At the HSE06 on r²SCAN geometries level, a Ga atom (bonded to 4 O; 3.80 Å from the defect) at an O vacancy holding one H (charge +1; as H on metal; the missing O was bonded to 3 Ga; nearest metals Ga at 1.9 Å, Ga at 2.1 Å, Ga at 2.3 Å, In at 3.0 Å and Ga at 3.4 Å) in amorphous In-Ga-O with In:Ga = 1:5 (remark: such values missed their lab check; a learned potential made the glass) shows a ⁷¹Ga quadrupolar coupling constant C_Q of -23.1 MHz.
At the HSE06 on r²SCAN geometries level, a Ga atom (bonded to 4 O at 1.80 to 1.92 Å) (the higher in coupling of 2 such) in non-crystalline In–Ga–Zn oxide with [In]:[Ga]:[Zn] = 1:1:2 (pristine, quenched model 2) (remark: such values missed their lab check; a learned potential made the glass) shows a ⁷¹Ga quadrupolar coupling constant C_Q of 24.5 MHz.
According to r²SCAN with semicore states, a Ga atom (bonded to 5 O at 1.84 to 2.06 Å) in amorphous In-Ga-O with In:Ga = 1:1 (pristine, quenched model 2) (remark: such values missed their lab check; a learned potential made the glass) has a ⁷¹Ga quadrupolar coupling constant C_Q of 26.3 MHz.
At the DFT (r2SCAN) level, a Ga atom (bonded to 4 O; 3.26 Å from the defect) at interstitial H (charge +1; as a hydroxyl; nearest metals Zn at 2.4 Å, In at 2.5 Å, Zn at 2.6 Å, Ga at 3.3 Å and Ga at 3.7 Å) in low-density non-crystalline InGaZnO$_4$ (mass density 4.75 g/cm³) (remark: such values missed their lab check; a learned potential made the glass) shows a ⁷¹Ga quadrupolar coupling constant C_Q of 21.7 MHz and a quadrupole asymmetry parameter η of 0.53.